With r2SCAN (our DFT code, on a learned potential's structure, mesh ang: 24), we obtain for a Σ13(320) grain boundary in Ir with substitutional Cl at the loose site a segregation energy per point defect of -3.35 eV.
With DFT-r2SCAN, we obtain for a Σ17(410) grain boundary in Mo with O in hole 1 and S for its tight atom a segregation energy per point defect of -2.14 eV, a grain boundary energy of 0.49 J m⁻², an excess volume of 0.757 Å and a specific resistance γR of 1.042 fΩ m².
With HSE06 (our DFT code, on a learned potential's structure, coarse mesh), we obtain for a Σ5 (100) twist grain boundary in Cu with a vacancy at the loose site a segregation energy per point defect of -0.846 eV and a grain boundary energy of 0.944 J m⁻².
Calculations on a Σ5 twist (100) grain boundary in Cu with S in hole 2 and S in hole 3 and C for its roomy atom and its tight atom taken out with r2SCAN (VASP, on a learned potential's structure, cutoff ev: 450, mesh ang: 32) yield a segregation energy per point defect of -0.31 eV.
Calculations on a (10-14) grain boundary in Ru with C in hole 1 with DFT-r2SCAN yield a segregation energy per point defect of -1.66 eV, a grain boundary energy of 0.872 J m⁻², an excess volume of 0.385 Å and a specific resistance γR of 0.675 fΩ m².
Calculations on a Σ13(510) grain boundary in Mo with substitutional S at the loose site with LDA (VASP, on a learned potential's structure, mesh ang: 32) yield a segregation energy per point defect of -0.53 eV and a grain boundary energy of 1.58 J m⁻².
With DFT-r2SCAN, we obtain for a Σ5(310) molybdenum grain boundary with the atom at its most open site removed a segregation energy per point defect of -3.03 eV and an excess volume of 0.255 Å.
Calculations on a (11-22) grain boundary in Ru with S in hole 2 with r2SCAN (VASP, on a learned potential's structure, cutoff ev: 450, mesh ang: 32, semicore: True) yield a segregation energy per point defect of 0.1 eV.
Calculations on a Σ17(530) Cu grain boundary doped interstitially with O at position 1 with PET-MAD (a learned potential, grain ang: 20, relaxed ang: 15) yield a segregation energy per point defect of -1.18 eV and an excess volume of 0.397 Å.
With DFT-r2SCAN, we obtain for the (10-11) ruthenium grain boundary containing a substitutional oxygen impurity at its compact site a segregation energy per point defect of -1.46 eV, a grain boundary energy of -1.20 J m⁻² and an excess volume of 0.660 Å.
With r2SCAN (VASP, on a learned potential's structure, cutoff ev: 450, mesh ang: 32, semicore: True), we obtain for the O-doped Mo Σ7(123) grain boundary (interstitial site 1) a segregation energy per point defect of -2.65 eV.
With DFT-r2SCAN, we obtain for a Σ17(530) Mo grain boundary doped interstitially with C at position 1 a segregation energy per point defect of -2.24 eV, a grain boundary energy of 0.83 J m⁻², an excess volume of 0.308 Å and a specific resistance γR of 0.807 fΩ m².
Calculations on a Σ7(123) grain boundary in Cu with C in hole 2 with r2SCAN (VASP, on a learned potential's structure, cutoff ev: 450, mesh ang: 32) yield a segregation energy per point defect of -0.8 eV and a grain boundary energy of 0.43 J m⁻².
With PET-MAD (a learned potential, grain ang: 15, relaxed ang: 10), we obtain for a Σ3(112) grain boundary in Cu with S at interstitial site 1, O at interstitial site 2 and substitutional O at the tight site a segregation energy per point defect of -0.56 eV and an excess volume of 2.08 Å.
With DFT-r2SCAN, we obtain for a Σ13(134) grain boundary in rhodium with oxygen segregated to interstitial site 2 a segregation energy per point defect of -1.35 eV and an excess volume of 0.535 Å.
With DFT-r2SCAN, we obtain for the second variant of the Σ17(223) grain boundary in copper with sulfur replacing the host atom at the spacious site a segregation energy per point defect of -0.45 eV, a grain boundary energy of 0.64 J m⁻², an excess volume of 0.870 Å and a specific resistance γR of 0.556 fΩ m².
Calculations on a Σ27(115) grain boundary in Co with substitutional P at the tight site with DFT-r2SCAN yield a segregation energy per point defect of -0.66 eV and an excess volume of 0.803 Å.
With r2SCAN (our DFT code, on a learned potential's structure, mesh ang: 32), we obtain for a Σ5(210) grain boundary in iridium with silicon segregated to interstitial site 1 a segregation energy per point defect of -1.53 eV.
With r2SCAN (our DFT code, on a learned potential's structure, mesh ang: 32), we obtain for the N-doped Rh Σ19(331) grain boundary (interstitial site 1) a segregation energy per point defect of -0.94 eV and a grain boundary energy of 0.32 J m⁻².
Calculations on a Σ27(552) tungsten grain boundary (second variant) with fluorine and hydrogen replacing the host atoms at the large-volume and small-volume sites respectively with PET-MAD (a learned potential) yield a segregation energy per point defect of -0.91 eV and an excess volume of 0.833 Å.
Calculations on the S-doped Rh Σ19(331) grain boundary (interstitial site 1) with r2SCAN (our DFT code, on a learned potential's structure, grain ang: 18, mesh ang: 32, relaxed ang: 12) yield a segregation energy per point defect of -1.46 eV and a grain boundary energy of -0.16 J m⁻².
With DFT-r2SCAN, we obtain for the Rh Σ19(331) grain boundary co-doped with S in interstitial position 1 and O on the roomy Rh site a segregation energy per point defect of -1.55 eV and an excess volume of 1.65 Å.
With r2SCAN (our DFT code, on a learned potential's structure, mesh ang: 32), we obtain for Ru (10-15) GB with C_i (site 1) + O_Ru (tight site) a segregation energy per point defect of -1.69 eV.
With r2SCAN (our DFT code, on a learned potential's structure, grain ang: 15, mesh ang: 32, relaxed ang: 11), we obtain for the Rh Σ11(332) GB (form II) with C_i (site 1) + H_i (site 2) + S_Rh (loose site) + C_Rh (tight site) a segregation energy per point defect of -0.32 eV and a grain boundary energy of 0.88 J m⁻².
With r2SCAN (our DFT code, mesh ang: 32), we obtain for the N-decorated Σ19(331) Co grain boundary (interstitial site 1, 2× cell) a segregation energy per point defect of -0.86 eV.
With r2SCAN (VASP, on a learned potential's structure, coarse mesh, spin orbit: True), we obtain for a Σ3(112) grain boundary in W with H at interstitial site 3 and substitutional P at the tight site a segregation energy per point defect of -0.52 eV and a grain boundary energy of -0.55 J m⁻².
With r2SCAN (our DFT code, on a learned potential's structure, mesh ang: 24, spin orbit: True), we obtain for a co-doped Σ3(112) W grain boundary in a 3-fold cell, with interstice 1 occupied by F, interstice 3 by Si and the tight-site W atom replaced by S a segregation energy per point defect of -0.35 eV.
Calculations on a Σ19(331) grain boundary in Rh with F for its roomy atom with r2SCAN (our DFT code, on a learned potential's structure, coarse mesh) yield a segregation energy per point defect of -2.47 eV and a grain boundary energy of -1.21 J m⁻².
Calculations on a Σ5(310) grain boundary in Ir with S in hole 1 with DFT-r2SCAN yield a segregation energy per point defect of -1.81 eV, a grain boundary energy of 0.45 J m⁻² and an excess volume of 0.881 Å.
Calculations on the P-doped Ir Σ19(331) grain boundary (interstitial site 1) with PET-MAD (a learned potential) yield a segregation energy per point defect of -1.58 eV, a grain boundary energy of -0.26 J m⁻² and an excess volume of 0.758 Å.
Calculations on the Mo Σ5(310) GB with interstitial B (site 1) and interstitial C (site 2) in a 2× supercell with DFT-r2SCAN yield a segregation energy per point defect of -2.65 eV, a grain boundary energy of -0.86 J m⁻² and an excess volume of 0.611 Å.
With r2SCAN (VASP, on a learned potential's structure, cutoff ev: 450, mesh ang: 32), we obtain for a Σ19(116) grain boundary in Cu with O in hole 2 and C in hole 3 and S for its roomy atom a segregation energy per point defect of -0.47 eV.